{"formula": "otherwise H-covered Si(110)", "case": "band of the bend of SiH bonded to three Si (4 modes per cell) at the reacting site after the step SiH3CH3(g) → SiH2CH3* + H* (at two bonded surface atoms (bare Si and bare Si)), 1.3 nm² cell", "xc": "r²SCAN+rVV10", "remark": "not checked against measurements; this method's intensities are noisy on Si and Ge, and weak ones by twofold or more; the product may have lower forms", "IR band intensity per simulation cell (electric field along the surface normal) [km/mol]": 2.1}
{"formula": "β-Si3N4(0001) with 6.0 NH2 and 6.0 NH per nm²", "case": "band of the scissor of NH2 bonded to Si (3 modes per cell) at the reacting site after the step N-H* + SiMe3(NMe2) → N-SiMe2(NMe2)* + CH4, 1.5 nm² cell", "xc": "rev-vdW-DF2", "remark": "not checked against measurements; the product may have lower forms", "IR band intensity per simulation cell (electric field along the surface normal) [km/mol]": 55}
{"formula": "bare α-quartz SiO2(0001), closed by siloxane bridges", "case": "band of the antisymmetric Hf-N stretch of N bonded to two C and Hf (mixed with the rock of CH3 bonded to C; skeletal bend at N bonded to two C and Hf; 2 modes per cell) at the reacting site after the step Hf(NEtMe)4 → Hf(NEtMe)3* + NEtMe*, in-plane cell area of 1.4 nm²", "xc": "r²SCAN+rVV10", "remark": "not checked against measurements; the product may have lower forms", "IR band intensity per simulation cell (electric field along the surface normal) [km/mol]": 12}
{"formula": "Ge(001)-(2×1):H surface (termination intact outside the sites involved)", "case": "band of the antisymmetric Si-H stretch of SiH3 bonded to Ge (4 modes per cell) at the reacting site after the step Si2H6(g) → SiH3* + SiH3* (at the two atoms of one dimer (bare Ge and bare Ge)), in-plane cell area of 2.6 nm²", "xc": "r²SCAN+rVV10", "remark": "not checked against measurements; this method's intensities are noisy on Si and Ge, and weak ones by twofold or more; the product may have lower forms", "IR band intensity per simulation cell (electric field along the surface normal) [km/mol]": 17}
{"formula": "hydroxylated α-Al2O3(0001) surface with 15.3 bridging OH groups per nm²", "case": "band of the antisymmetric Hf-Cl stretch of Cl bonded to Hf (one mode per cell) at the reacting site before the step O-H* + O-HfCl3* → (O)2HfCl2* + HCl (earlier: HfCl4 binds at O-H and loses Cl as HCl), in-plane cell area of 1.4 nm²", "xc": "r²SCAN+rVV10", "remark": "not checked against measurements; less sure, as it couples to atoms that were held", "IR band intensity per simulation cell (electric field along the surface normal) [km/mol]": 4.6}
{"formula": "bare AlN(10-10)", "case": "band of the Mo-N stretch of N bonded to two Al and Mo (one mode per cell) at the reacting site after the step MoO2Cl2 → MoO2Cl* + Cl*, in-plane cell area of 0.9 nm²", "xc": "rev-vdW-DF2", "remark": "not checked against measurements; the product may have lower forms", "IR band intensity per simulation cell (electric field along the surface normal) [km/mol]": 150}
{"formula": "pristine Ru(0001) slab", "case": "band of the in-plane vibration of H bonded to three Ru (the lower in wavenumber of 2 such; one mode per cell) at the reacting site before the step NMe2* + H* → HNMe2 (earlier: HNMe2 dissociates at a bond to H), in-plane cell area of 1.0 nm²", "xc": "r²SCAN+rVV10", "remark": "not checked against measurements", "IR band intensity per simulation cell (electric field along the surface normal) [km/mol]": 0.0}
{"formula": "clean Si0.25Ge0.75(001)-2×1", "case": "band of the antisymmetric Si-H stretch of SiH3 bonded to Si (one mode per cell) at the reacting site after the step Si2H6(g) → Si2H5* + H* (at the two atoms of one dimer (bare Si and bare Si)), in-plane cell area of 2.5 nm²", "xc": "rev-vdW-DF2", "remark": "not checked against measurements; the product may have lower forms", "IR band intensity per simulation cell (electric field along the surface normal) [km/mol]": 33}